Computed values

Formula; Space group; Method; Average DOS within approximately ±0.2 eV of the Fermi level [states/eV per atom]
WTi3C4; R-3m; SCAN; 0.239